formula; space group; case; theory; remark; result
PbSiC2; Pmm2, orthorhombic; 0.5 GPa; DFT-LDA; doubtful; average vF 6.760 10⁵ m/s
Sc-Os-Ni compound Sc2OsNi; P4/mmm, tetragonal; -; HSE; -; "average vF 5.616 10⁵ m/s; modulus of rigidity (Hill average) 71.92 GPa; Hill-averaged Young's modulus 183.5 GPa; single-crystal elastic constant C11 267.5 GPa; single-crystal elastic constant C12 80.24 GPa; single-crystal elastic constant C13 74.03 GPa"
hafnium nitride; P63/mmc, hexagonal; -1.5% uniaxial strain parallel to [0001]; HISS; doubtful; average vF 8.757 10⁵ m/s
Ta-Cu compound TaCu; Pm-3m, cubic; -; HSE; doubtful; average vF 3.802 10⁵ m/s
Hg-Ag compound Hg3Ag; Pmm2, orthorhombic; in the unit cell of Au3Ag; WC; doubtful; average vF 13.11 10⁵ m/s
Ag-Zn-In compound AgZnIn2; R-3m, rhombohedral; biaxially strained by +1.2% in the (0001) plane; r²SCAN; doubtful; average vF 9.833 10⁵ m/s
Ti3Sn; Pm-3m; +0.8% biaxial strain in the (001) plane; DFT-LDA; -; "average vF 1.974 10⁵ m/s; E_strain 0.031 meV/atom; average of the two in-plane principal stresses (tension taken as positive) 0.078 GPa"
hafnium gallium carbide Hf2GaC; R3m, rhombohedral; 6 GPa; SCAN+rVV10; -; average vF 6.305 10⁵ m/s
gold copper arsenide Au2CuAs; P4/mmm, tetragonal; -; WC; doubtful; average vF 8.919 10⁵ m/s
PdCu; Pmmn; on the lattice of PdAg; MS1; -; average vF 3.720 10⁵ m/s
Si2BGe; C2/m, monoclinic; -; MS1; -; average vF 8.849 10⁵ m/s
Ba-Ir compound BaIr; Cmcm, orthorhombic; -; BLYP; doubtful; average vF 3.968 10⁵ m/s
Sr-Tl compound Sr3Tl; P4/mmm, tetragonal; -; r2SCAN+D3(BJ); -; average vF 3.934 10⁵ m/s
NbNi2Al; P4/mmm; -; HSE12s; doubtful; average vF 7.000 10⁵ m/s
palladium sulfide; P63/mmc, hexagonal; -; r²SCAN; doubtful; average vF 3.476 10⁵ m/s
CsCl-type TiIr; -; -; DFT-LDA; doubtful; average vF 2.910 10⁵ m/s
RuNi3; Pm-3m; -; LDA (VWN); doubtful; average vF 2.401 10⁵ m/s
Nb-Ag compound NbAg2; Immm, orthorhombic; -; LDA+SOC; doubtful; average vF 3.253 10⁵ m/s
Ag-Cu compound AgCu; P4/mmm, tetragonal; -; LAK; doubtful; average vF 12.60 10⁵ m/s
indium(I) selenide; P-3m1, trigonal; -; GGA-PBEsol; doubtful; average vF 8.796 10⁵ m/s
CsCl-type CoGa; -; +2.4% uniaxial strain parallel to [001]; r2SCAN-L; -; "average vF 2.803 10⁵ m/s; E_strain 1.773 meV/atom; tension-positive uniaxial stress 1.082 GPa"
La-Hg-Tl compound LaHg2Tl; Fm-3m, cubic; -; BLYP; -; average vF 5.041 10⁵ m/s
Cr-Hf-Pd compound CrHf2Pd; Fm-3m, cubic; -; vdW-DF-C09; doubtful; average vF 2.427 10⁵ m/s